We ran r2SCAN on lanthanum silver oxide (La2Ag2O5) [C2/m] (at 2 gigapascals) and found that its maximum distance from Ag to its first-shell neighbors is 2.123 Å and its change in cell volume is -1.964 %.

When silver gold sulfide (AgAuS) [P2_1/m] ((100) biaxial strain, ε = -2%) is calculated with r2SCAN+D3(BJ), the maximum distance from Ag to its first-shell neighbors is 2.505 Å and the perpendicular strain ε⊥ along the (100) normal is 2.860 %.

When NaY2AgSe4 [P2/m] (at 2 GPa) is calculated with r2SCAN, the maximum distance from Ag to its first-shell neighbors is 2.928 Å and the change in cell volume is -3.561 %.

When CsRbAgSb [Ama2] is calculated with r2SCAN, the maximum distance from Ag to its first-shell neighbors is 2.698 Å.

When BaAg2SnS2Se2 [C2] ((001) biaxial strain, ε = +1%) is calculated with HSE06, the maximum distance from Ag to its first-shell neighbors is 3.178 Å and the perpendicular strain ε⊥ along the (001) normal is -0.772 %.

We ran r2SCAN on beta-MgAgSb [P4/nmm] ((100) biaxial strain, ε = +2.25%) (remark: doubtful) and found that its maximum distance from Ag to its first-shell neighbors is 3.148 Å.

When Ag2Zn2TeO6 [C2/m] (at 8 gigapascals) is calculated with PBEsol, the maximum distance from Ag to its first-shell neighbors is 2.155 Å and the change in cell volume is -12.01 %.

We ran r2SCAN on Cs2AgAuTiS4 [C222] (at 1 GPa) and found that its maximum distance from Ag to its first-shell neighbors is 2.548 Å and its change in cell volume is -3.218 %.

We ran r2SCAN on Ti2AgAl3 intermetallic [Cmmm] ((010) biaxial strain, ε = +1.5%) and found that its maximum distance from Ag to its first-shell neighbors is 2.886 Å and its perpendicular strain ε⊥ along the (010) normal is -1.160 %.

When YAgSSe [Cmm2] (+0.75% axial strain in the [010] direction) is calculated with r2SCAN, the maximum distance from Ag to its first-shell neighbors is 2.688 Å and the avg. transverse strain εT is -0.223 %.

We ran HSE06 on Ag2O3 [Fdd2] (-1.5% uniaxial strain along [001]) and found that its maximum distance from Ag to its first-shell neighbors is 2.041 Å and its avg. transverse strain εT is 0.389 %.

We ran r2SCAN on CsKAg2O4 [C2] (-2% biaxial strain in the (001) plane) and found that its maximum distance from Ag to its first-shell neighbors is 2.016 Å and its perpendicular strain ε⊥ along the (001) normal is 0.640 %.

When CaAg2 intermetallic [Imma] ((010) biaxial strain, ε = -3%) is calculated with r2SCAN, the maximum distance from Ag to its first-shell neighbors is 3.383 Å and the perpendicular strain ε⊥ along the (010) normal is 2.828 %.

When Sr6Ag3AlSn2 [C2] (+2% uniaxial strain along [001]) is calculated with PBEsol, the maximum distance from Ag to its first-shell neighbors is 2.911 Å and the avg. transverse strain εT is -0.431 %.

When Ca6PtAg intermetallic [Amm2] (+2.25% axial strain in the [010] direction) is calculated with r2SCAN, the maximum distance from Ag to its first-shell neighbors is 3.320 Å and the avg. transverse strain εT is -0.931 %.

We ran HSE06 on BeAg2GeTe3Se [P1] ((001) biaxial strain, ε = -1.5%) and found that its maximum distance from Ag to its first-shell neighbors is 2.794 Å and its perpendicular strain ε⊥ along the (001) normal is 1.949 %.

We ran r2SCAN on Au5Ag intermetallic [Cmmm] (-0.5% axial strain in the [010] direction) and found that its maximum distance from Ag to its first-shell neighbors is 2.915 Å and its avg. transverse strain εT is 0.226 %.

When Ag3PdNi intermetallic [P2/m] (at 16 gigapascals) is calculated with PBEsol, the maximum distance from Ag to its first-shell neighbors is 2.765 Å and the change in cell volume is -8.100 %.

When Na3Ag2AuF6 [C2/m] (-0.8% biaxial strain in the (001) plane) is calculated with r2SCAN, the maximum distance from Ag to its first-shell neighbors is 2.075 Å and the perpendicular strain ε⊥ along the (001) normal is 0.366 %.

When silver lead oxide (Ag2PbO2) [C2/c] ((010) biaxial strain, ε = -1.2%) is calculated with r2SCAN, the maximum distance from Ag to its first-shell neighbors is 2.096 Å and the perpendicular strain ε⊥ along the (010) normal is 1.839 %.

We ran r2SCAN on Sr2Ag2AsPO8 [Amm2] (+2% axial strain in the [010] direction) and found that its maximum distance from Ag to its first-shell neighbors is 2.560 Å and its avg. transverse strain εT is -0.533 %.

When AgGeSeS2 [C2/m] (+1.5% biaxial strain in the (001) plane) is calculated with r2SCAN+D3(BJ), the maximum distance from Ag to its first-shell neighbors is 2.595 Å and the perpendicular strain ε⊥ along the (001) normal is -1.644 %.

When NiAgCu3 [Imm2] (+3% biaxial strain in the (001) plane) is calculated with r2SCAN, the maximum distance from Ag to its first-shell neighbors is 2.785 Å.

When ScAgSSe [Cm] ((010) biaxial strain, ε = -1%) is calculated with r2SCAN, the maximum distance from Ag to its first-shell neighbors is 2.862 Å and the perpendicular strain ε⊥ along the (010) normal is 0.746 %.

We ran HSE06 on AgPS [Pnma] (at 3 gigapascals) and found that its maximum distance from Ag to its first-shell neighbors is 2.575 Å and its change in cell volume is -4.657 %.